Computed values

r2SCAN run on w-AlN with 6.25% Zr and 2.08% compensating vacancies on the cation sublattice, (0001) epitaxial film, -2% biaxial strain, alloy modeled by one Al44Zr3N48 SQS (remark: not checked against measurements) finished: a = 3.089 angstrom, lattice constant c = 5.033 angstrom
RPBE + dilute-defect thermodynamics run on ruthenium monosilicide (RuSi) (Pm-3m), 0.2 at.% Si-rich (remark: the same calculation in r2SCAN missed its lab check on diffusion in compounds) finished: sum of effective vacancy formation energy and migration energy for diffusion via Ru vacancies at 300 °C = 3.65 eV, sum of effective vacancy formation energy and migration energy for diffusion via Si vacancies at 300 °C = 3.09 eV, effective activation energy for diffusion via the Ru antisite-vacancy pair at 300 °C (formation + migration) = 8.42 eV, Q_eff for diffusion via divacancies at 300 °C, E_f + E_m = 3.72 eV
r2SCAN-D4//ωB97X-D3(BJ) run on gas-phase dissociation PH(NMe2) → P(NMe2) + H (remark: not checked against measurements) finished: BDE at 0 K = 3.18 eV
r2SCAN ΔSCF on r2SCAN+rVV10 geometries run on Ru(0001) surface with a 1/4 ML p(2×2) oxygen adlayer in hcp hollow sites, surface Ru atom (bonded to 9 Ru, and to F of the adsorbate; 1.2 Å below the adsorbate-free surface's top heavy atom) beside intact adsorbed ClF3, coverage = 0.99/nm2 (remark: its lab check passed, but had no case like this; partly dissociated, with a bond stretched by over 18%; at best metastable, as a reacted form is lower) finished: Ru 3d5/2 core-electron binding energy (CEBE) from E_F on a scale anchored to one measured line = 279.83 eV, Ru 3d5/2 binding energy shift relative to the substrate peak = -0.17 eV, initial-state component of the Ru 3d5/2 binding energy shift with respect to the substrate line = -0.10 eV, Ru 3d5/2 core-level shift from the substrate line (final-state part only) = -0.07 eV
PBEsol run on a single Pt adatom on bare cubic TaN(100), distorted, unreacted with the surface (remark: the same calculation in r2SCAN+rVV10 missed its lab check; the program warned about an electronic state; a soft, vacancy-free slab, unlike the real crystal) finished: adatom binding energy E_b, free-atom reference (positive = bound) = 5.16 eV
a collision-limit estimate on CCSD(T)//PBE0-D3(BJ) run on gas-phase reaction AlF3(OMe2) → AlF3 + Me2O (remark: not checked against measurements) finished: upper bound on log10(k∞/s⁻¹) at 200 °C = 1.1, upper bound on log10(k∞/s⁻¹) at 300 °C = 4.0, upper bound on log10(k∞/s⁻¹) at 400 °C = 6.0
HSE06//r2SCAN+rVV10 run on initially clean amorphous InGaZnO4 after adsorption of 6.0 HCl/nm², cell area 1.16 nm² (remark: a rebuilt layer, which a real surface needn't reach; one patch of a glass that a learned potential made) finished: vacuum-referenced VBM of the slab's upper half = -8.43 eV, E_CBM − E_vac for the slab's top half = -5.25 eV
ωB97X-D3(BJ) run on gas-phase protolysis SiH3N(CH3)2 + CH3OH → SiH2(N(CH3)2)(OCH3) + H2 finished: entropy change of the reaction at 298 K and 1 bar = -43.1 J/(mol K), zero-point vibrational energy contribution to the heat of reaction = -15.4 kJ/mol
r2SCAN run on ZrO2:Ge (Pca2₁, Ge on 9.38% of cation sites), no applied stress, one SQS realization with cell contents Zr29Ge3O64 (remark: not checked against measurements; the polar phase is strongly distorted) finished: average ion-clamped dielectric constant ε_∞ = 4.93
HSE06 + Boltzmann transport with a constant mean free path run on Pt5GaP (P4/mmm), crystal structure from r2SCAN (remark: the same calculation in r2SCAN missed its lab check; the lattice has imaginary phonons at 295 K in one or more functionals) finished: Hall carrier density at 295 K from the absolute value of the average Hall coefficient = 0.736 ×10²² cm⁻³, Hall mobility per nanometre of carrier mean free path (T = 295 K) = 1.97 cm² V⁻¹ s⁻¹
transition-state theory on HSE06-D3(BJ)//r2SCAN+rVV10 run on amorphous SiO2 with 4.1×10¹⁴ OH/cm², reaction Mo(CO)6 → Mo(CO)5* + CO at a full inhibitor layer of butanoic acid (bound by nPrCOOH + OH* → C4H7O2* + H2O; 3.4 per nm²), 1.45 nm² supercell, gas pressure 10 Pa (remark: not checked against measurements; one patch of a glass that a learned potential made; the slab has a lower form; with estimated vibrations) finished: log k (base 10, k in s⁻¹) for the surface reaction from the adsorbed state at 250 °C = -2.9
HSE06 run on Si2ON2 (Cmc21), interstitial Mg (remark: a lower state may be missing; the carriers may be the host's own; a further charge may be stable; this method missed its lab check) finished: highest thermodynamically stable charge state = 2 e, lower limit of the stable charge states = 0.00 e
ωB97X-D3(BJ) run on gaseous Si(OMe)3(OEt)⁺, doublet, cation of: ethoxytrimethoxysilane finished: Hirshfeld atomic charge of Si = 0.62 e, minimum Hirshfeld charge of any OMe ligand = -0.04 e, most positive Hirshfeld partial charge on a single methoxide ligand = -0.03 e, Hirshfeld charge on the ethoxy ligand = 0.47 e, Hirshfeld spin on Si = 0.01, lowest single-ligand methoxide spin population (Hirshfeld analysis) = 0.00
r2SCAN run on amorphous In-Zn oxide (In:Zn = 1:5), Zn atom (neighbours O at 1.92, 1.92 and 2.04 Å; nearest metal Zn at 2.69 Å; 1.98 Å from the defect) at an O vacancy (charge +1; the missing O was bonded to 1 In and 3 Zn; nearest metals Zn at 2.0 Å, In at 2.0 Å, Zn at 2.3 Å, Zn at 2.4 Å and Zn at 3.6 Å) (remark: a learned potential made the glass; this form is never the stable one in HSE06) finished: s-channel spin population in the atom's projector augmented-wave sphere = 0.019 electrons, p-orbital spin population in the atom's PAW sphere = 0.033 electrons, l = 2 spin population in the atom's PAW augmentation sphere = 0.011 electrons
a mean-field microkinetic model on r2SCAN+rVV10//rev-vdW-DF2 (worse than guessing on published processes) run on thermal Rh ALD (Rh(acac)(cod) + NH3) on Rh(111), doses: 10 Pa for 2 s then 100 Pa for 10 s, with 5 s purges, acac: acetylacetonate, cod: 1,5-cyclooctadiene (remark: this model missed its lab check; the model has no sink for the precursor's carbon, so any that stays limits growth; the slab's lower magnetic state isn't used; no growth of Rh, with solid C favoured; that may be false, as this functional puts deposition too far uphill) finished: net Rh gain per ALD cycle at a substrate temperature of 100 °C = 0.00 atoms/nm², net Rh gain per ALD cycle at a substrate temperature of 200 °C = 0.00 atoms/nm², net Rh gain per ALD cycle at a substrate temperature of 300 °C = 0.00 atoms/nm²
scalar-relativistic ωB97M-V run on isolated neutral Li–Cu atom pair, lowest-energy electronic solution found, vs. two non-interacting atoms (remark: not checked against measurements) finished: interatomic potential at 1.3 Å = 3.074 eV, interatomic potential at 1.4 Å = 1.558 eV, interatomic potential at 1.5 Å = 0.470 eV, interatomic potential at 1.6 Å = -0.321 eV, interatomic potential at 1.8 Å = -1.307 eV
harmonic transition-state theory on r2SCAN+rVV10//rev-vdW-DF2 run on the reaction SiHI* → SiH* + I* on Ni/Si-terminated NiSi(010) (axes b < a < c) (remark: the same calculation in rev-vdW-DF2 missed its lab check on barriers) finished: log10 of the rate constant of the forward reaction in s⁻¹ at 200 °C = 10.2, log10 of the rate constant of the forward reaction in s⁻¹ at 300 °C = 10.7, log10 of the rate constant of the forward reaction in s⁻¹ at 400 °C = 11.0, log10 of the backward rate constant in site⁻¹ s⁻¹ at 300 °C and unit coverages = 7.5
RPBE run on interfacial C interstitial in the coincidence cell of tetragonal MoSi2(110) on Ta-terminated WC-type TaN(0001), one solute per 0.71 nm² of interface, lattice-matched at 4:9 surface cells with a 0.1° twist, mismatch strain of 2.8% and 2.5% taken up by TaN (remark: the same calculation in r2SCAN missed its lab check; an idealized interface, with no sites tried inside the TaN; a lower, rearranged form isn't counted; the conductor would break within itself first) finished: solute-induced change in the work of separation per solute atom in the Rice-Wang model, solute on the MoSi2 side after fracture (negative = embrittling) = -0.03 eV
PBE0-D3(BJ)//ωB97X-D3(BJ) run on gaseous CF3CHF, name: 1,2,2,2-tetrafluoroethyl radical finished: IP_ad = 9.70 eV
r2SCAN+rVV10 run on otherwise Br-covered Si(001)-2×1, reaction PH3(g) → PH2* + H* (dissociative adsorption) at the two atoms of one dimer (bare Si and bare Si), 2.36 nm² cell (remark: not checked against measurements) finished: precursor-state adsorption energy before reaction (negative = bound) = -1.47 eV, reaction energy relative to the separated reactants = -2.49 eV
PBE0-D3(BJ)//ωB97X-D3(BJ) run on gaseous CH2I, name: iodomethyl radical finished: IP_ad = 8.47 eV
ωB97M-V/SMD//B3LYP-D4 run on first transition state in the aqueous cleavage of the Zn-O bond of Zn(OH)(H2O)2-OSn(OH)3 (a cluster model of an oxide of In, Ga, Zn or Sn, such as IGZO or ITO) by oxalic acid, 3 further explicit waters, etchant at 1 mol/L, a path on which the metal first binds the new group; at this point: Zn-O forms finished: Zn-O Wiberg bond order (bond to the leaving group) = 0.17, IAO partial charge of the central Zn = 1.58 e, q_IAO(leaving O) = -0.98 e
harmonic transition-state theory on RPBE//rev-vdW-DF2 run on reaction Ti(N(CH3)2)* + H* → Ti* + HN(CH3)2* on Al-terminated γ-TiAl(110) (remark: the saddle is only one stage's, and another may be higher; DFT didn't follow the whole path) finished: log10 of the forward reaction rate per site in s⁻¹ at unit coverages and 200 °C = -0.6, log10 of the forward reaction rate per site in s⁻¹ at unit coverages and 300 °C = 1.9, log10 of the forward reaction rate per site in s⁻¹ at unit coverages and 400 °C = 3.6, log10 of the backward rate constant in site⁻¹ s⁻¹ at 300 °C and unit coverages = 9.1
LDA on r2SCAN+rVV10 geometries run on isolated slab with 2 metal-atom layers built from bulk ferroelectric Pca21 HfO2 in the (001) orientation, c-axis polarization, per 26 Å² cell: 1 extra OH⁻ on the positive side, 1 extra H⁺ on the negative side (remark: not checked against measurements; rough, as the bare film leaves this phase) finished: reaction energy relative to the bare film per pair of charges added to the surfaces, with uptake of H2O (negative if favorable) = -1.313 eV
scalar-relativistic r2SCAN run on isolated neutral W–Ir atom pair, lowest unrestricted SCF solution located finished: net number of unpaired spins at a separation of 1 Å = 3, net number of unpaired spins at a separation of 1.1 Å = 3, net number of unpaired spins at a separation of 1.2 Å = 3, net number of unpaired spins at a separation of 1.3 Å = 3, net number of unpaired spins at a separation of 1.4 Å = 3, net number of unpaired spins at a separation of 1.5 Å = 3
r2SCAN ΔSCF on r2SCAN+rVV10 geometries run on pristine RuAl (110) facet, surface Ru atom (bonded to 6 Al and 4 Ru, and to C and O of the adsorbate; level with the adsorbate-free surface's top heavy atom) beside intact adsorbed acetone, coverage = 1.00/nm2 (remark: its lab check passed, but had no case like this; its calibration, in a metal, may not carry over) finished: Ru 3d5/2 core-electron binding energy (CEBE) from E_F on a scale anchored to one measured line = 279.16 eV
ωB97M-V/SMD//B3LYP-D4 run on splitting of Si(CH3)(OH)2–OH (a cluster mimicking low-k organosilica) at the Si–O bond by HF and H3O⁺ acting together in water, microsolvated by 3 additional H2O, c(preassociated etchant) = 1 mol/L, associative path (remark: this method missed its lab check) finished: electronic energy ΔE of the prereaction complex referenced to the free reactants = -45.4 kJ/mol, electronic energy of TS1 (Si–F bond formation and 3 H transfers) relative to the separated reactants = -3.8 kJ/mol, electronic energy ΔE of the first intermediate (an adduct) with the separated reactants as zero = -55.2 kJ/mol, electronic energy ΔE of intermediate 2 (adduct) referenced to the free reactants = -54.6 kJ/mol, second-step (Si–O bond scission) transition-state electronic energy relative to the reactants at infinite separation = -51.9 kJ/mol, ΔE_elec of the product complex vs. separated reactants = -79.8 kJ/mol
CCSD(T)//ωB97X-D3(BJ) run on gas-phase dissociative electron attachment e⁻ + SnMe2F → SnMeF⁻ + CH3 (remark: not checked against measurements) finished: thermochemical onset at 0 K = 0.36 eV
ωB97M-V//ωB97X-D3(BJ) run on an intermediate of the gas-phase ligand exchange AlCl3 + AlH3 → AlHCl2 + AlH2Cl, singlet, with both the old and the new bonds (remark: not checked against measurements) finished: enthalpy change from the free reactants at 298 K = -132.6 kJ/mol
ωB97X-D3(BJ) run on gaseous SeI, name: selenium monoiodide finished: Hirshfeld atomic charge of Se = -0.03 e, Hirshfeld atomic charge of I = 0.03 e, Hirshfeld spin on Se = 0.82, Hirshfeld spin on I = 0.18
LAK on r2SCAN geometries run on non-crystalline In–Ga–Zn oxide with [In]:[Ga]:[Zn] = 1:3:6, O atom (bonded to 1 Ga and 2 Zn; 2.78 Å from the defect) at interstitial H (charge +1; as a hydroxyl; nearest metals Zn at 2.5 Å, Zn at 2.7 Å, In at 2.7 Å, Zn at 2.7 Å and Ga at 2.8 Å) (remark: such values missed their lab check; a learned potential made the glass; includes a lasting rearrangement of the glass) finished: nuclear quadrupole coupling constant C_Q of ¹⁷O = 5.92 MHz
RPBE run on the fcc Cu(111) / 12 H atoms per nm² / fcc Cu(111) junction, listed from the bottom up, close-packed rows parallel, the two leads aligned (remark: the same calculation in r2SCAN missed its lab check; an idealized interface) finished: interface-stack work of separation, weakest plane = 1.16 J/m^2